Computed values

AM05 gives B2 Ca1 Rh2 (Fddd) a density of electronic states g(E) within roughly 0.2 eV on either side of the Fermi level of 0.199 states/eV per atom. r2SCAN+SOC predicts that Pt2Si (I4/mmm) (+1.8% shear strain between [110] and [001]) has a density of electronic states g(E) within roughly 0.2 eV on either side of the Fermi level of 0.257 states/eV per atom, a Fermi-surface average of v_F of 9.695 10⁵ m/s, a ΔE vs. the undeformed cell of 0.942 meV/atom and a shear stress τ of 1.111 GPa. DFT (PBEsol) predicts that Cs2NaCdF6 (Fm-3m) (+3.6% biaxial strain in the (001) plane) has a density of electronic states g(E) within roughly 0.2 eV on either side of the Fermi level of 0.872 states/eV per atom, a ΔE vs. the undeformed cell of 8.461 meV/atom and a mean in-plane normal stress in the tension-positive convention of 1.976 GPa. r2SCAN+rVV10 gives Rh1 Ru1 Sc1 Zr1 (P4mm) (remark: doubtful) a density of electronic states g(E) within roughly 0.2 eV on either side of the Fermi level of 0.332 states/eV per atom, a Fermi-surface average of v_F of 3.329 10⁵ m/s and an intraband plasma energy for polarisation parallel to the c axis of 2.999 eV. MS2 gives VCo3Al2 (P4/mmm) a density of electronic states g(E) within roughly 0.2 eV on either side of the Fermi level of 0.498 states/eV per atom, a spin polarization near the Fermi level of 69.42 % and a largest local magnetic moment (spin contribution) of 1.027 Bohr magnetons. DFT (PBEsol) predicts that Pd1 Pt2 Sb2 (R-3m) has a density of electronic states g(E) within roughly 0.2 eV on either side of the Fermi level of 0.366 states/eV per atom, a Hill shear modulus of 35.18 GPa, a Young's modulus (Voigt–Reuss–Hill average) of 97.61 GPa, a second-order elastic constant C11 of 181.4 GPa, a second-order elastic constant C12 of 137.3 GPa and a second-order elastic constant C13 of 109.5 GPa. DFT (r2SCAN) predicts that Yb2ScInO (P4/mmm) has a density of electronic states g(E) within roughly 0.2 eV on either side of the Fermi level of 3.612 states/eV per atom. WC predicts that Be5Zr (P6/mmm) has a density of electronic states g(E) within roughly 0.2 eV on either side of the Fermi level of 0.284 states/eV per atom.